{"formula": "bare Ru(0001) surface versus a methylated amorphous SiO2 surface used to model SiOCH, with 2.8 Si-CH3 and 1.4 OH per nm²", "case": "initial uptake of bis(cyclopentadienyl)ruthenium after the inhibitor bis(dimethylamino)dimethylsilane (100 Pa; a layer with a one-molecule gap in each cell wherever it stays, which leaves SiOCH with none), precursor at 10 Pa", "xc": "transition-state theory on r²SCAN+rVV10 (no better than guessing on published processes)", "remark": "this method missed its lab check on sticking probabilities; first steps on ideal surfaces, not a film's selectivity; one patch of a glass that a learned potential made; the slab may have a lower form; this approach missed its lab check on selectivity; uptake on Ru(0001) is rough; uptake on SiOCH may be too low", "log10 of the uptake rate ratio of Ru(0001) to SiOCH at 150 °C": 23.9, "log10 of the uptake rate ratio of Ru(0001) to SiOCH at 250 °C": 19.2, "log10 of the uptake rate ratio of Ru(0001) to SiOCH at 350 °C": 16.1}